DFT results

| formula | system | functional | remark | result |
|---|---|---|---|---|
| α-cristobalite SiO2(101) with 4.9 single silanols per nm² | etch step (*O)3SiF + HCl(g) + H2O(g) → (*O)2SiClF + *OH + H2O(g) (HCl breaking the Si-O back bond, with H2O as the proton's relay), 1.63 nm² cell | HSE06-D3(BJ)//r2SCAN+rVV10 with a ωB97M-V cluster correction | not checked against measurements | co-adsorption energy of both molecules before reaction (negative if bound) -0.74 eV; reaction energy (from the separated reactants to the separated products) 0.85 eV; reaction energy (from the separated reactants to the adsorbed products, before desorption) 0.29 eV |
| Si(100)-(2×1), with one H on each dimer atom | etch step (*Ge)2(*GeH)SiF + HF(g) + H2O(g) → (*Ge)2SiF2 + *GeH2 + H2O(g) (HF breaking the Si-Ge dimer bond, with H2O as the proton's relay; Ge in place of three of the site's Si neighbours), 1.18 nm² cell | rev-vdW-DF2//r2SCAN+rVV10 | not checked against measurements | co-adsorption energy of both molecules before reaction (negative if bound) -0.73 eV; reaction energy (from the separated reactants to the separated products) -1.28 eV; reaction energy (from the separated reactants to the adsorbed products, before desorption) -1.47 eV; desorption energy of the gaseous product 0.19 eV |